{"formula": "hexagonal VB2", "xc": "DFT-r2SCAN", "density of states within about 0.2 eV of the Fermi level [states/eV per atom]": 0.378, "mean Fermi velocity [10⁵ m/s]": 5.142}
{"formula": "D022 VAl3", "sg": "I4/mmm", "xc": "LAK", "remark": "doubtful", "density of states within about 0.2 eV of the Fermi level [states/eV per atom]": 0.148}
{"formula": "TaMo", "sg": "Pm-3m", "case": "keeping the WMo lattice", "xc": "DFT-PBE", "density of states within about 0.2 eV of the Fermi level [states/eV per atom]": 0.551, "mean Fermi velocity [10⁵ m/s]": 8.458, "shear modulus (Hill average) [GPa]": 98.89, "Young's modulus (Hill average) [GPa]": 265.8, "elastic constant C11 [GPa]": 457.9, "elastic constant C12 [GPa]": 197.2}
{"formula": "CaPd5", "sg": "P6/mmm", "xc": "WC", "density of states within about 0.2 eV of the Fermi level [states/eV per atom]": 0.876}